Computed values

YLu2F3Br6 (C2/m) was studied in r²SCAN+D3(BJ), where its effective mass of electrons equals 0.71 m₀.
Within HSE06, ordered Sr0.5Ca1.5Li (P4mm) (lattice fixed to that of SrCa3Zn2) is found to have a density of states N(E) averaged over approximately EF ± 0.2 eV of 0.750 states/eV per atom.
In2GaAsBi2 (Cm) was studied in r2SCAN, where its average volume per atom equals 26.5 Å³/atom.
LaIrSi (P4/nmm) was studied in PBEsol, where its min. optical phonon freq. at Γ (imag. as negative) equals 102.4 cm^-1.
Within HSE06, CuNi3In4 (Im-3m) is found to have a calculated E_gap of 0.00 eV.
Mn4CP (I422) was studied in SevenNet-l3i5 (machine-learned potential), where its min. optical phonon freq. at Γ (imag. as negative) equals -115.9 cm^-1.
Within rSCAN, BaSrBi2O2Se3 (Cm) is found to have a calculated E_gap of 1.62 eV.
Within LDA, ordered Hg0.25Mg0.75Se (P-43m) (remark: doubtful: it includes the strain energy of another functional's geometry) is found to have an enthalpy of formation of -0.96 eV atom⁻¹.
Within HSE06, WRu (Pmma) (remark: without LO-TO splitting) is found to have a highest Γ-point phonon frequency of 226 cm^-1.
Within WC, ZrTiGe2Si2 (C2) is found to have a density of states N(E) averaged over approximately EF ± 0.2 eV of 0.363 states/eV per atom.
Ga4S4TeSe (Imm2) was studied in PET-OMAD-S (machine-learned potential), where its average volume per atom equals 24.8 Å³/atom.
ordered Ba0.8Sr0.2O (I4/m) was studied in r2SCAN, where its average volume per atom equals 20.5 Å³/atom.
SrBaSeTe (R3m) was studied in PBEsol (remark: without LO-TO splitting), where its highest Γ-point phonon frequency equals 141 cm^-1.
Measurements on Ga2.5As1.5Se1.5 (alloy, sphalerite, F-43m) find a band gap of 1.6 eV (conductivity and Hall vs temperature). Within DD-r²SCANH, Ga5As3Se3 (Pmm2) is found to have a calculated min. direct gap of 1.549 eV.
hexagonal Sb2Te (+3% equibiaxial strain in (0001)) was studied in r²SCAN+D3(BJ), where its strain component in the direction normal to (0001) equals -3.672 %.
BaSrZn2Si2 (P-3m1) was studied in r2SCAN (remark: without LO-TO splitting), where its highest Γ-point phonon frequency equals 277 cm^-1.
Mg2Cd2HgTe5 (R3m) (-2.4% biaxial strain in the (0001) plane) was studied in GW (G0W0 from r²SCAN), where its calculated min. direct gap equals 1.484 eV.
Within HSEsol, Ba2SrS3 (Immm) is found to have a calculated min. direct gap of 3.260 eV.
Experimentally, ZnSe0.5Te0.5 (alloy, F-43m) at ambient pressure has a band gap of 2.12 eV. Within RS-DDH, ordered ZnSe0.5Te0.5 (P3m1) (pressure: 2 GPa) is found to have a calculated E_gap of 1.56 eV.
Within rev-vdW-DF2, BeS (P4/nmm) (remark: doubtful: two programs disagree under rev-vdW-DF2) is found to have a calculated min. direct gap of 3.177 eV.
Nb2N (P63/mmc) (on the lattice of Mo2N) was studied in PBEsol, where its ρλ along the c-axis equals 24.11 10⁻¹⁶ Ω m².
BaSr2NiSi2O8 (P-3m1) was studied in CAM-B3LYP, where its bulk modulus equals 115 GPa.
CsMg4PAs2 (P4/mmm) (+2% equibiaxial strain in (100)) was studied in MACE-MPA-0 (machine-learned potential), where its min. optical phonon freq. at Γ (imag. as negative) equals 18.57 cm^-1.
Within r²SCAN+D3(BJ), Ir4SO3Cl4 (P3m1) is found to have an average volume per atom of 16.1 Å³/atom.